When Si: silicon with 2 B and 1 N added, and 2 Si removed, in charge state −1, structure fec7cb is calculated with PBEsol, the net change in energy since the start is -0.39 eV.